Calculated properties

crystal, method, remark, electron barrier [eV], hole barrier [eV]
VSi2 on InAlP2(001), r2SCAN with HSE06 band edges, this method failed a lab check: a barrier's change between two contacts on one III–V crystal; this method failed a lab check: a barrier's change between two nitrides or other such compounds on Si or Ge, 1.23, 1.00